Simulation summary

Ba6Bi3IBr2 (space group No. 12) / SevenNet-l3i5 (machine-learned potential) (remark: without LO-TO splitting) / top optical phonon: 94 cm⁻¹
Sn3O4 (space group Pbam) / AM05 (remark: doubtful: it relaxed to a cell whose proportions differ from the given one's by over 8%) / volume: 16 Å³ per atom
ordered Mg0.2Zn0.8S (space group No. 160) / GGA-PBEsol / bulk modulus: 74 GPa
NaTlSSe (space group No. 24) / GGA-PBEsol / lowest optical phonon at the zone centre (negative if imaginary): 47.23 cm⁻¹